| formula | symmetry | method | remark | result |
|---|---|---|---|---|
| NiInSi | I4mm | r²SCAN+rVV10 | doubtful: it includes the strain energy of another functional's geometry | E_f 0.1 eV/atom |
| ordered Hf₁.₅Zr₀.₅N | Amm2, #38 | GGA-PBE | - | mean atomic volume 16 Å^3/atom |